Simulation summary

At the PET-MAD-S 1.6 (machine-learned potential) level, monoclinic WP2 (-1.5% uniaxial strain along [100]) shows an E_strained − E_unstrained of 3.019 meV per atom and a uniaxial stress (+ tensile, − compressive) of -4.384 GPa.